Computed values

r²SCAN with HSE06 band edges predicts that the interface between NbPt₂ and GaN(101̄0) (remark: this method failed its lab check) has an electron barrier of 1.13 eV and a hole barrier of 2.02 eV.
r²SCAN+rVV10 predicts that monolayer SnO on VS2 has a unrelaxed work of separation of 0.272 J/m², a spacing of 3.35 Å, a work function of the contact of 5.666 eV and a change of vacuum level on adding the sheet of -0.574 eV.